Simulation summary

gas-phase dissociative ionization e⁻ + c-Si6H12 → H11Si6⁺ (SMILES [SiH]1[SiH2][SiH2][SiH2][SiH2][SiH2]1) + H + 2 e⁻, parent molecule: cyclohexasilane | r²SCAN-D4//ωB97X-D3(BJ) (remark: not checked against measurements) | thermochemical threshold E_th(0 K) 10.03 eV
bare Cu(111), reaction MoCl5 → MoCl4* + Cl* at a full inhibitor layer of acetic acid (bound by AcOH → C2H3O2* + ½ H2; 6.7 per nm²), less one molecule per cell,, 1.48 nm² cell | optB88-vdW//r²SCAN+rVV10 (remark: not checked against measurements; the inhibitors move aside, over an unknown barrier) | adsorbed-product state energy with respect to the isolated reactants -1.95 eV
amorphous HfO₂ surface with an F coverage of 6.7 nm⁻², reaction Hf(C2H5)3* + F* + C2H6(g) → Hf(C2H5)4* + HF(g) at a top Hf atom (originally bonded to 5 F and 1 O), surface unit cell of 1.19 nm² | rev-vdW-DF2//r²SCAN+rVV10 (remark: not checked against measurements; a state may be metastable; one patch of a glass that a learned potential made; the surface is metastable, as it has a lower form) | reaction energy for uptake of the ligand 3.30 eV
the gas-phase dissociative ionization e⁻ + PHBr2 → PHBr⁺ + Br + 2 e⁻ | CCSD(T)//ωB97X-D3(BJ) (remark: not checked against measurements) | thermochemical threshold E_th(0 K) 11.50 eV
low-density amorphous structure of InGaZnO₄ at 4.75 grams per cubic centimetre, O atom (neighbours Ga at 1.84 Å (which has 4 O), Ga at 1.84 Å (4 O), In at 2.18 Å (5 O)), melt-quench model no. 2, without defects, 1 eV smearing, energy calibration from the experimental ZnO peak position | r²SCAN with half a core hole (remark: such values missed their lab check; a learned potential made the glass) | photon energy at which the O K-edge absorption cross section first reaches 0.25 Mb 532.10 eV | O K-edge XAS centroid (528–548 eV) 539.20 eV | O K-edge XAS peak position (1st of 2 peaks) 538.0 eV | energy of the 2nd of 2 peaks in the O K-edge XANES 540.9 eV
amorphous SiO2 with 4.1 Si-CH3 per nm², C atom (in C4H8O; bonded to 3 H and C) of reacted butanal (turned into C5H11O (with CH3 from the slab, on Si)), coverage 0.69 per nm² | HSE06 ΔSCF on r²SCAN+rVV10 geometries (remark: not checked against measurements; one small patch, and a learned potential made the glass; other products may be lower) | core-level C 1s binding-energy shift (relative to C bonded to 3 H and C in gaseous butanal) -1.05 eV
transfer of CH₂C(CH)CH₂ from adsorbed Ru(CH₂C(CH)CH₂) onto the Al-terminated RuAl(100) surface leaving Ru as an adatom | harmonic transition-state theory on optB88-vdW//rev-vdW-DF2 (remark: the same calculation in rev-vdW-DF2 missed its lab check on barriers) | log10 of the rate constant of the forward reaction in s⁻¹ at 200 °C 4.8 | log10 of the rate constant of the forward reaction in s⁻¹ at 300 °C 6.2 | log10 of the rate constant of the forward reaction in s⁻¹ at 400 °C 7.2 | common logarithm of the rate constant of the back reaction in s⁻¹ per site, at 300 °C and unit coverages 6.2
the gas-phase reaction Co(SiCl3)(CO)4 → Co(SiCl3)(CO)3 + CO | a collision-limit estimate on ωB97M(2)//PBE0-D3(BJ) (remark: not checked against measurements; a ground state's spin is unsure) | log10 of an upper bound on the high-pressure rate constant in s⁻¹ at 200 °C -1.4 | log10 of an upper bound on the high-pressure rate constant in s⁻¹ at 300 °C 2.1 | log10 of an upper bound on the high-pressure rate constant in s⁻¹ at 400 °C 4.5
β-gallium(III) oxide in C2/m, nearest-neighbor N_O–N_O pair, charge +1, spin 1/2, on the O site with 3 Ga at a mean 1.87 Å and the O site with 3 Ga at a mean 1.87 Å, about C2h symmetry, nucleus: Ga with 3 O at 1.82 to 1.87 Å and 1 N at 1.97 Å, 1.97 Å from the atom with the most spin, mean of 4 alike | r²SCAN on HSE06 geometries (remark: this charge is never the stable one) | ⁶⁹Ga quadrupolar coupling constant C_Q 25.1 MHz | site spin magnetisation (Voronoi-cell integration) 0.008 electrons
reaction Co(iPr-dad)* → Co(CH3CH(CH3)NCHCNCH(CH3)CH3)* + H* on Co/Si-terminated CoSi(100), iPr-dad: 1,4-diisopropyl-1,4-diazabutadiene | harmonic transition-state theory on RPBE//rev-vdW-DF2 (remark: the program warned about an electronic state) | log10 of the rate constant of the forward reaction in s⁻¹ at 200 °C 11.7 | log10 of the rate constant of the forward reaction in s⁻¹ at 300 °C 12.0 | log10 of the rate constant of the forward reaction in s⁻¹ at 400 °C 12.2 | common logarithm of the rate constant of the back reaction in s⁻¹ per site, at 300 °C and unit coverages 13.1
elementary step SiClOCH₃* + * → SiOCH₃* + Cl* on NbSi₂(101̄2) with Si termination | r²SCAN+rVV10//rev-vdW-DF2 (remark: not checked against measurements) | reaction energy with each species adsorbed separately -0.65 eV
copper dialuminide in I4/mcm, vacancy-mediated migration of chromium, substitutional on the Al site, paired with an Al vacancy, chemical potentials limited by the elemental phases or spontaneous vacancy formation, competing compounds neglected | optB86b-vdW on r²SCAN geometries (remark: the same calculation in r2SCAN missed its lab check; an upper bound; diffusion in real samples may be far faster) | activation energy of diffusion with equilibrium vacancies, Cu-rich 1.74 eV | activation energy of diffusion with equilibrium vacancies, Al-rich 1.98 eV
BH₂(OH₂)⁺ formation from gas-phase BH₃(OH₂) (e⁻ + BH₃(OH₂) → BH₂(OH₂)⁺ + H + 2e⁻) | B2GP-PLYP-D3(BJ)//ωB97X-D3(BJ) (remark: not checked against measurements) | thermochemical threshold E_th(0 K) 9.85 eV
rutile-phase TiO₂ containing 1 Zn in place of Ti and 1 vacant O site per 16 formula units, lowest in energy of the arrangements tried, relaxed to σ_ij = 0, Cm space group, indexed on the ideal rutile cell with a ≤ b | DFT-PBEsol (remark: the same calculation in r2SCAN+rVV10 missed its lab check; the cell is polar, so this may be a frozen ferroelectric's response; undoped rutile TiO2 comes out much too soft) | ω_soft (E ∥ a) 51 cm-1 | soft-mode frequency along the b axis 51 cm-1 | soft phonon frequency for polarization along c 51 cm-1 | fractional soft-mode contribution to ε_ion along a 0.49 | ratio of the soft-mode dielectric strength to the ionic permittivity along b 0.49 | Δε_soft/ε_ion along c 0.21
amorphous Si3N4 with 4.3 NH2 and 4.3 NH per nm², reaction N-H* + Hf(NMe2)4 → N-Hf(NMe2)3* + HNMe2 (Hf(NMe2)4 = tetrakis(dimethylamido)hafnium) at a full inhibitor layer of methanesulfonic acid (bound by MeSO3H + NH2* → CH3SO3* + NH3; 3.4 per nm²), 1.16 nm² cell | HSE06-D3(BJ)//r²SCAN+rVV10 (remark: not checked against measurements; its edge-sharing tetrahedra may be unusually reactive; one patch of a glass that a learned potential made; the slab has a lower form) | transition-state energy relative to the separated reactants 1.43 eV | E_a from the adsorbed state 2.28 eV | shift of the transition-state energy by the inhibitor, inhibited less uninhibited surface, each at its best site 2.36 eV | adsorbed-product state energy with respect to the isolated reactants 1.45 eV | reaction energy to the fully separated products, referenced to the separated reactants -0.12 eV
gaseous AsF5, name: arsenic pentafluoride | ωB97M-V without VV10//ωB97X-D3(BJ) | μ 0.00 D